Simulation summary

According to DFT-r2SCAN, Na2SiO3 (space group Cmc21) has a calculated smallest direct gap of 4.90 eV.